First-principles data

Formula & Space group & Functional & Remark & Energy of mixing ΔE_mix (reference states: TaPd2 and NbPd2, both in space group I4/mmm) [meV per atom] \\
\hline
TaNb3Pd8 & Immm, no. 71 & MS-B86bl & doubtful: it includes the strain energy of another functional's geometry & -0.108 \\
Ta3NbPd8 & Immm, no. 71 & r2SCAN+SOC & doubtful: it includes the strain energy of another functional's geometry & 0.087 \\